Calculated properties

At the level of a mean-field microkinetic model on rev-vdW-DF2 (worse than guessing on published processes), ScSi thermal ALD (ScI₃ pulse, then SiH₂I₂ pulse) on the Sc/Si-terminated (010) face of ScSi, axes c < a < b (doses: 10 Pa for 2 s then 100 Pa for 10 s, with 5 s purges) (remark: this model missed its lab check; the model has no silicide that is richer in Si; no growth of ScSi; that may be false, as this functional puts deposition too far uphill) shows a net Sc loading per cycle at T = 400 °C of 0.00 atoms/nm².